Simulation summary

bare Mo(110) slab, tetrakis(dimethylamido)molybdenum adsorbed on a full inhibitor layer of aniline (bound by aniline → C6H6N* + ½ H2; 2.6 per nm²), 1.54 nm² cell; r²SCAN+rVV10; shortest distance from the molecule's C to an inhibitor's H: 2.57 angstrom; precursor Mo height above the top non-hydrogen atom of the undisturbed layer: 4.5 angstrom; net Bader charge of the adsorbed molecule: 0.11 e
bare W(110), tricarbonyl(cycloheptatriene)molybdenum adsorbed on a full inhibitor layer of (dimethylamino)trimethylsilane (bound by SiMe3(NMe2) → SiC5H14N* + ½ H2; 2.0 per nm²), 1.48 nm² cell; r²SCAN+rVV10; shortest distance from the molecule's C to an inhibitor's H: 2.54 angstrom; precursor Mo height above the top non-hydrogen atom of the undisturbed layer: 2.0 angstrom; net Bader charge of the adsorbed molecule: -0.08 e